First-principles data

When interstitial carbon in B4 ZnO is calculated with DFT-HSE06 (remark: further charges may be stable), the transition level (4+/2+) above E_v is 1.37 eV, the transition level (4+/2+) below E_c is 1.16 eV, the double donor level (2+/1+) above E_v is 1.75 eV and the double donor level (2+/1+) below E_c is 0.78 eV.